Compound	Symmetry	Functional	Result
AuPd4Rh	No. 12	r²SCAN	field gradient Vzz (Rh) 2.13 ×10²¹ V/m²; field gradient's asymmetry (Rh) 0.51
CaFe2O7B2	No. 155	r2SCAN+U	largest spin moment within a sphere 3.68 μB; best other order less best altermagnet -3.2 meV per magnetic atom
AlPt5Cr2	No. 55	r²SCAN	states at the Fermi level 0.62 per eV per atom
BaGeRuO5	No. 15	r2SCAN shifted to the HSE06 gap	refractive index at long wavelengths 2.40; electronic permittivity 5.78; refractive index at 589 nm 2.80; birefringence at long wavelengths 0.880; birefringence at 589 nm 1.540; onset of direct absorption at 1 per μm 2.30 eV
MnMoGe	No. 139	r²SCAN	states at the Fermi level per eV per atom of its element (Mo 4d) 0.85; states at the Fermi level per eV per atom of its element (Mn 3d) 0.40; states at the Fermi level per eV per atom of its element (Ge 4s) 0.023; states at the Fermi level per eV per atom of its element (Ge 4p) 0.11
InRuNi2Sc4	No. 166	r²SCAN	plasma frequency 3.60 eV; rms Fermi velocity 4.34 ×10⁵ m/s; resistivity times mean free path 17.7 ×10⁻¹⁶ Ω m²; lowest plasma frequency 3.48 eV; highest plasma frequency 3.66 eV; resistivity times mean free path along best axis 17.1 ×10⁻¹⁶ Ω m²
Co2Sc13	No. 2	r²SCAN	field gradient Vzz (Co) -1.72 ×10²¹ V/m²; field gradient's asymmetry (Co) 0.77; quadrupole coupling size (Co) 17.5 MHz; highest NQR line (Co) 3.51 MHz
RaAmO3	R-3c	r²SCAN	energy above hull 0.0 meV/atom; cohesive energy 5.48 eV/atom; density 9.94 g/cm³; formation energy with spin-orbit coupling -3.104 eV/atom